DFT results

* O-covered Ir(111) (0.25 ML, fcc sites, 2×2), I atom (in HfI3; bonded to Hf, and to Ir of the surface; one of 2 alike) of reacted HfI4 (split into HfI3 (on Ir and O) and I (on Ir)), coverage 0.98 per nm²: RPBE ΔSCF on r2SCAN+rVV10 geometries (remark: not checked against measurements; other products may be lower) I 3d5/2 core-level shift (CLS) from I bound to Hf in gas-phase HfI4 after conversion to the vacuum scale by adding the adsorbate-free surface's work function -1.62 eV
* the (110) surface of monoclinic (P21/c) HfO2, with water at a chemical potential of -1.0 eV from a free molecule's energy at 0 K, lowest termination found: r2SCAN+rVV10 (remark: not checked against measurements) water coverage 7.9 H2O per nm²
* gas-phase dissociative electron attachment e⁻ + YCl3(NCMe) → YCl2(NCMe)⁻ (rearranged) + Cl, NCMe: acetonitrile: B2GP-PLYP-D3(BJ)//ωB97X-D3(BJ) (remark: not checked against measurements) thermodynamic energy threshold E_thr at 0 K 1.78 eV
* zinc-blende GaP (space group F-43m), W on Ga's site, charge +1, 2 unpaired electrons: r2SCAN W-P bond length (4 nearest P atoms) 2.36 Å, W–P bond-stretching stiffness for each of the 4 P atoms closest to W 10.9 eV/Å²
* Mg and Zr co-doped wurtzite GaN (12.5% and 12.5% of cation sites, respectively), stress-free, one quasi-random Ga36Mg6Zr6N48 cell: PBEsol (remark: not checked against measurements) c-axis longitudinal acoustic velocity with piezoelectric stiffening 6.99 km/s
* amorphous Al2O3 with 7.2 OH per nm², Cl atom (bonded to In; Cl-In 2.45 Å) of intact adsorbed InCl3, coverage 0.90 per nm²: HSE06 ΔSCF on r2SCAN+rVV10 geometries (remark: its lab check passed, but had no case like this; one small patch, and a learned potential made the glass; the surface is metastable, as it has a lower form; a bond of the surface opens) E_B(Cl 2p3/2) (adsorbate-free surface E_vac = 0, calibrated to one experimental line) 203.30 eV
* Re (space group P63/mmc, hexagonal), vacancy-mediated Si diffusion, on Re's site, paired with a vacancy of Re: optB86b-vdW on r2SCAN geometries (remark: not checked against measurements) migration barrier in all three dimensions 1.52 eV, energy of the highest solute–vacancy exchange transition state above the lowest-energy solute–vacancy pair 0.87 eV, solute–vacancy binding energy (positive = attractive) 0.32 eV
* self-trapped holes (a peroxide at charge +2) in amorphous In-Ga-Zn oxide (In:Ga:Zn = 1:1:2), on atoms within a few Å of an O site at the top of the valence band, originally bonded to Zn at 1.88 Å, Zn at 1.90 Å, Zn at 1.91 Å: r2SCAN (remark: a learned potential made the glass; not checked against measurements, and a related check on crystals missed; a single hole may be bound too weakly; one site in one model; includes a lasting rearrangement of the glass; the holes would rather be in the valence band) (+2/+1) defect level below the bottom of the conduction band 1.76 eV, (+2/+1) defect level above the top of the valence band -0.41 eV
* amorphous In-Ga-Zn oxide (In:Ga:Zn = 1:2:1), O atom (bonded to 2 In, 1 Ga and 1 Zn; 2.77 Å from the defect) at an O vacancy holding one H (charge +1; as H on metal; the missing O was bonded to 2 In and 1 Ga; nearest metals In at 2.0 Å, In at 2.1 Å, Ga at 3.0 Å, In at 3.3 Å and Zn at 3.3 Å): r2SCAN (remark: such values missed their lab check; a learned potential made the glass) ¹⁷O quadrupole coupling constant (C_Q) -2.39 MHz, electric field gradient asymmetry parameter 0.50
* a-InGaZnO4, O atom (bonded to 2 In and 1 Ga at 1.85 to 2.19 Å) (the higher in coupling of 2 such), defect-free, quenched sample 1: r2SCAN with semicore states (remark: such values missed their lab check; a learned potential made the glass) ¹⁷O quadrupole coupling constant (C_Q) 5.11 MHz
* reaction Te(CF3)Cl(g) + e⁻ → Te(CF3)⁻(g) + Cl(g): r2SCAN-D4//ωB97X-D3(BJ) (remark: not checked against measurements) thermodynamic energy threshold E_thr at 0 K 0.03 eV
* a-SiC:H with 42 at.% H (modeled as Si40C44H60), reaction Si-Si + H2O → Si-OH + H-Si of one molecule with one Si-Si bond, at one 2.4 Å bond picked for a low transition state, with the attacked Si bonded to 3 C and 1 Si, and the leaving Si to 3 C and 1 Si at angles of 96°, 101° and 118° to the bond: transition-state theory on r2SCAN+rVV10 (remark: not checked against measurements; the glass is a bond-switching model; other bonds change too; may be several orders of magnitude too high; no tunnelling or back reaction) common logarithm of the rate constant in s⁻¹ at T = 25 °C, given a molecule neighboring the bond -16.1, base-10 logarithm of the per-bond reaction rate in s⁻¹ under equilibrium with the gas phase (p = 1 bar, T = 25 °C) -16.2
* isolated neutral Pd–Os diatomic system, lowest electronic state found, the interaction energy over the bare nuclei's repulsion: scalar-relativistic r2SCAN (remark: not checked against measurements) screening function φ(0.4 Å) 0.0623, screening function φ(0.45 Å) 0.0485, screening function φ(0.5 Å) 0.0382, screening function φ(0.6 Å) 0.0248, screening function φ(0.7 Å) 0.0166, screening function φ(0.8 Å) 0.0110
* β-Ga2O3, (N_O–H_i) defect complex, in its lowest form at each charge: r2SCAN (remark: the pair may not be bound; not checked against measurements) relaxation volume of the defect with charge +2, electron chemical potential at the VBM 5.8 Å3, charge-state +2 relaxation volume, Fermi level pinned to the conduction band edge 20.3 Å3, gradient of formation energy against tensile biaxial strain, (001) plane, charge +2, p-type limit (E_F at VBM) -234 meV/%, first derivative of the defect formation energy with respect to tensile strain, [100] uniaxial stress, q = +2, Fermi level pinned at the top of the valence band -113 meV/%
* gaseous Mo(CO)4(NMe3), name: tetracarbonyl(trimethylamine)molybdenum: ωB97M-V without VV10//ωB97X-D3(BJ) (remark: not checked against measurements) mean electronic polarisability at zero frequency 22.8 Å3
* ZrO2 (space group Pca21), F on O's site, on the 4a site with 3 Zr + 1 O neighbours at a mean 2.23 Å, in the growth that favours it most, with chemical potentials relative to the elements of -4.95 eV for F and -5.37 eV for O: r2SCAN with HSE06 band edges + a polaron self-interaction correction (remark: not checked against measurements) formation energy in the 0 charge state with the Fermi level at the valence band maximum 0.66 eV